Calculated properties

Compound; Symmetry; Method; Direct absorption onset at α = 1 μm⁻¹ [eV]; Calculated onset energy in excess of the band gap Eg [eV]; Direct absorption onset at α = 10 μm⁻¹ [eV]; Direct absorption coefficient at 589 nm [per μm]; η_max of an ideal 0.5 μm thick solar cell (direct transitions only) [%]
MnS₂Sr; P2₁/c; r2SCAN shifted to the HSE06 gap; 3.50; 0.27; 3.84; 0.00; 1.4
Br₆CsUV; P312; r2SCAN+U+rVV10 shifted to the HSE06 gap; 3.06; 0.00; 3.80; 0.00; 3.4